Computed values

According to r²SCAN molecular dynamics, one impact of a neutral 6.8 eV Xe atom on pristine Pt(111) (polar angle of incidence 45°, impact parameters of 1.63 Å and 1.95 Å with respect to two first-layer Pt atoms, surface temperature 0 K, evaluated when the force on the projectile peaks) (remark: one trajectory, not a mean) has a net force on the projectile of 7.9 eV/Å, a projectile–Pt nearest-neighbor distance of 2.30 Å, an instantaneous penetration depth of the projectile from the topmost host atom (negative above it) of -1.78 Å and an E_kin,proj of 3.49 eV.

According to transition-state theory on optB88-vdW//r²SCAN+rVV10, the reaction O-H* + Ru(C6H6)(chd) → O-Ru(chd)(C6H6·H)* (Ru(C6H6)(chd) = (benzene)(1,3-cyclohexadiene)ruthenium) on non-crystalline Ta₂O₅ with 4.7 surface OH groups per square nanometer (1.27 nm² supercell, gas pressure 10 Pa) (remark: r2SCAN+rVV10 missed its lab check on sticking probabilities; a lower path may exist; one patch of a glass that a learned potential made; the slab has a lower form; with estimated vibrations) has a log10 of the surface reaction rate constant relative to the adsorbed state, k in s⁻¹, T = 250 °C of 0.2.

According to PBEsol + Boltzmann transport, CaAg (Cmcm) (remark: the same calculation in r2SCAN missed its lab check) has an a-axis phonon-limited resistivity at 673 K of 30.1 μΩ-cm, a b-axis phonon-limited resistivity at 673 K of 27.7 μΩ-cm, a phonon-limited electrical resistivity along c at 673 K of 14.4 μΩ-cm and an average electrical resistivity over crystal directions at 673 K, phonon scattering only of 21.6 μΩ-cm.

According to DFT-PBEsol, rutile TiO₂ codoped with 2 In_Ti and 2 F_O per 8 f.u. (lowest arrangement found, stress-free, space group Amm2, the ideal rutile cell's axes a ≤ b) (remark: the same calculation in r2SCAN+rVV10 missed its lab check; undoped rutile TiO2 comes out much too soft) has a wavenumber of the soft transverse optical phonon polarised along a of 115 cm-1, a soft-mode frequency along the b axis of 115 cm-1, a soft-mode frequency along the c axis of 142 cm-1, a soft-mode dielectric strength normalised to the sum over all polar phonons (E ∥ a) of 0.18, a relative contribution of the soft mode to the lattice dielectric constant along b of 0.18 and a Δε_soft/ε_ion along c of 0.20.

At the r²SCAN+rVV10 level, OH/H₂O-terminated GaN(0001) (3:1, one ligand on every top Ga) after HCl adsorption at 5.7 nm⁻² (lateral cell area of 1.05 nm²) (remark: a rebuilt layer, which a real surface needn't reach; the polar slab has an unscreened field; the starting surface has a lower form) shows a mean q_Bader(N) before modification, lifted surface N bonded to 1 added H atoms of -1.66 e, a mean Bader charge of lifted surface N bonded to 1 H from the added atoms, after modification of -1.17 e, an average pre-modification N–Ga bond distance over the unbroken backbonds of lifted surface N coordinated to 1 added H of 1.945 Å and a ⟨d(N–Ga)⟩ after modification (unbroken back bonds, lifted surface N bound to 1 added H) of 2.048 Å.

At the DFT-r2SCAN level, V_O in a-In-Ga-Zn-O (In:Ga:Zn = 5:1:6) (structure 4, 162 atoms per cell) (remark: a learned potential made the glass; not checked against measurements) shows a mean relative energy of all O-site configurations, each locally relaxed only, vs. the lowest-energy structure found, charge +2 of 1.20 eV and an energy standard deviation over every O site, q = +2, local relaxation only of 0.51 eV.

At the unimolecular rate theory on PBE0-D3(BJ) level, gaseous CH3CN (10 Pa in a N₂ background of 100 Pa) (remark: the same calculation in ωB97M-V missed its lab check on main-group rates; faster routes may be missing) shows a log10(k_max / s⁻¹) for total one-step unimolecular decomposition at 100 °C, with k_max an upper bound of -38.1, a log10(k_max / s⁻¹) for total one-step unimolecular decomposition at 200 °C, with k_max an upper bound of -27.0, a log10(k_max / s⁻¹) for total one-step unimolecular decomposition at 300 °C, with k_max an upper bound of -19.8 and a log10(k_max / s⁻¹) for total one-step unimolecular decomposition at 400 °C, with k_max an upper bound of -14.8.

At the optB88-vdW//PBE0-D3(BJ) level, the gas-phase reaction Cu(Me-amd) → CuH + CH3NC(CH3)NCH2 (Me-amd: N,N'-dimethylacetamidinate) (remark: the same calculation in ωB97M-V missed its lab check on main-group barriers; the saddle lies below the separated products) shows a single-step activation enthalpy at 298 K of 25.9 kJ mol⁻¹.